First-principles data

Task: estimate the r2SCAN result for N on O's site in amorphous InGaZnO4 (cooled at 270 K/ps) (at an O site originally bonded to Zn at 1.87 Å, Zn at 1.98 Å, In at 2.08 Å, In at 2.22 Å) (remark: a learned potential made the glass; not checked against measurements, and a related check on crystals missed; a single hole may be bound too weakly; one site in one model; includes a lasting rearrangement of the glass).
Answer: (+/0) CTL below the CBM 0.29 eV and (+/0) CTL above the VBM 0.95 eV

Q: What does LAK on r2SCAN geometries give for an In atom (neighbours O at 2.16, 2.20, 2.21, 2.24, 2.32 and 2.34 Å; nearest metal Ga at 3.06 Å; 2.68 Å from the defect) at an O vacancy holding one H (charge 0; as H on metal; the missing O was bonded to 1 In and 2 Ga; nearest metals In at 1.7 Å, Ga at 1.8 Å, In at 2.7 Å, Ga at 2.8 Å and Ga at 3.3 Å) in amorphous phase of In-Ga-Zn-O with 1:2:1 cation stoichiometry (remark: a learned potential made the glass; it may ionize in a larger cell; this form is never the stable one in HSE06)?
A: The atomic s spin population ρs in the PAW sphere is 0.004 electrons, the p-orbital spin population in the atom's PAW sphere is -0.001 electrons and the d-orbital spin population in the atom's PAW sphere is 0.000 electrons.

Task: estimate the r2SCAN-D4//ωB97X-D3(BJ) result for the gas-phase dissociative electron attachment e⁻ + C2H3F → CHF=CH⁻ + H (parent molecule: fluoroethylene) (remark: not checked against measurements).
Answer: thermochemical threshold Eth(0 K) 3.30 eV

Task: estimate the RPBE//r2SCAN+rVV10 result for the reaction ZnCl2(NH3)2* + 2 H* (on O) → Zn vacancy holding 2 H + ZnCl2(NH3)2(g) at a top Zn atom (originally bonded to 3 O) on bare (101̄0) surface of wurtzite ZnO (1.34 nm² cell) (remark: not checked against measurements; a state may be metastable).
Answer: etch product desorption energy 2.00 eV

Q: What does optB88-vdW//rev-vdW-DF2 give for the reaction N2H4* + F* → NH2NH* + HF* on Mo(321) (remark: the same calculation in rev-vdW-DF2 missed its lab check)?
A: The activation energy relative to the separately adsorbed reactants is 1.35 eV.

Task: estimate the harmonic transition-state theory on RPBE//rev-vdW-DF2 result for the surface dissociation step AlF₂I* + * → AlFI* + F* on Al/Ni-terminated NiAl(110) (remark: a bond is so stretched that an adsorbate may be little more than its pieces).
Answer: lg(k_fwd/s⁻¹) at 200 °C 6.6, lg(k_fwd/s⁻¹) at 300 °C 7.6 and lg(k_fwd/s⁻¹) at 400 °C 8.3

Task: estimate the r2SCAN+rVV10//rev-vdW-DF2 result for MeCpH adsorbed on Si-terminated PtSi(011) (axes b < a < c) (MeCpH: 1-methylcyclopentadiene) (remark: the same calculation in rev-vdW-DF2 missed its lab check on binding energies).
Answer: harmonic-oscillator adsorption free energy at 10 Pa, 200 °C -1.09 eV, harmonic-oscillator adsorption free energy at 10 Pa, 300 °C -0.79 eV and harmonic-oscillator adsorption free energy at 10 Pa, 400 °C -0.50 eV

Q: What does CCSD(T)//ωB97X-D3(BJ) give for gaseous Te(OH) (name: hydroxotellurium) (remark: not checked against measurements)?
A: The ionisation energy (vertical) is 8.63 eV, the adiabatic ionization energy (AIE) is 8.57 eV, the VEA is 1.65 eV, the AEA is 1.81 eV and the vertical electron detachment energy of the anion is 1.85 eV.